Computed values

* 4H-SiC [P63mc], He migration by the interstitial mechanism, path: the lowest for long-range travel within one plane, charge 0: PBEsol (remark: a rival form or path lies close; not checked against measurements) ΔVm (> 0 if the migration barrier rises under compression) 2.2 Å^3, strain derivative of the migration barrier for biaxial strain in the (001) plane (tensile positive) -7 meV/%, lowest (signed) strain coefficient of the migration energy among orientations, under uniaxial tension along [100] -55 meV/%, max. dE_m/dε over orientations (uniaxial stress ∥ [100], tensile ε > 0) 24 meV/%
* cubic carbon [Fd-3m], silicon–vacancy pair moving on the carbon sublattice, path: the lowest for long-range travel, charge -2: HSE06 (remark: the same calculation in r2SCAN missed its lab check) ΔVm (> 0 if the migration barrier rises under compression) 3.1 Å^3, biaxial strain sensitivity of the activation energy for migration, (001) plane, tension positive, signed minimum over orientations -303 meV/%, biaxial strain sensitivity of the activation energy for migration, (001) plane, tension positive, signed maximum over orientations -15 meV/%, lowest (signed) strain coefficient of the migration energy among orientations, under uniaxial tension along [110] -314 meV/%, max. dE_m/dε over orientations (uniaxial stress ∥ [110], tensile ε > 0) 298 meV/%
* monoclinic hafnium oxide [P2_1/c], interstitial calcium diffusion, path: the lowest for long-range travel within one plane, charge +2: PBEsol (remark: a rival form or path lies close; not checked against measurements) ΔVm (> 0 if the migration barrier rises under compression) 8.1 Å^3, strain derivative of the migration barrier for biaxial strain in the (001) plane (tensile positive) -84 meV/%, change in migration barrier per unit tensile strain, uniaxial stress along [100] -64 meV/%